CsRhSe2 (R-3m) by DFT-r2SCAN → E_f -0.82 eV atom⁻¹
TaNb5C6 (R32) by DFT-PBEsol (remark: doubtful: the cells may differ in a second way, such as a distortion that only some of them made, so their differences needn't come from the stated change) → E_f -0.44 eV atom⁻¹
Cu3Zn4 (I4/mmm) by PET-MAD-S 1.6 (machine-learned potential) → E_f -0.09 eV atom⁻¹
MgZnIn4Se8 (R3m) by DFT-HSE06 → E_f -0.73 eV atom⁻¹
CCrFe2Sn (P4/mmm) by WC (remark: doubtful: it includes the strain energy of another functional's geometry) → E_f 0.02 eV atom⁻¹
Gd3In3Si (Imm2) by DFT-PBEsol → E_f -0.51 eV atom⁻¹
Te3Bi4 (R-3m) by r²SCAN+D3(BJ) → E_f -0.19 eV atom⁻¹
NiCu2Al4 (Cmmm) by RPA@r²SCAN → E_f -0.32 eV atom⁻¹
CoCu2Ni4 (C2/m) by DFT (LDA) (remark: doubtful: it includes the strain energy of another functional's geometry) → E_f 0.05 eV atom⁻¹
ordered NbSe0.75S1.25 (Cm), Cm order with 50% unlike pairs by DFT-r2SCAN (remark: doubtful: it includes the strain energy of another functional's geometry) → E_f -1.10 eV atom⁻¹
Si3Y (I4/mmm) by DFT-r2SCAN → E_f -0.33 eV atom⁻¹
CoLaMnP2 (F222) by DFT-PBEsol → E_f -1.08 eV atom⁻¹